formula & space group & method & ε$_{∞}$ \\
\hline
orthorhombic Pb$_{3}$Bi$_{2}$Te$_{6}$ & Fddd, #70 & r²SCAN & 31.86 \\